| formula | space group | case | theory | calculated band gap [eV] | experiment |
|---|---|---|---|---|---|
| trigonal BaLuO6Br | P312, no. 149 | - | DFT-HSE06 | 2.94 | - |
| rhombohedral InBNP | R3m, no. 160 | under 5 GPa pressure | DFT-HSE06 | 1.02 | - |
| monoclinic HgCP2 | P21/c, no. 14 | - | DFT-HSE06 | 1.15 | - |
| zinc-blende BeS | - | -1% biaxial strain parallel to (110) | GW (G0W0 from PBEsol) | 4.28 | unstrained BeS (F-43m): band gap 5.5 eV |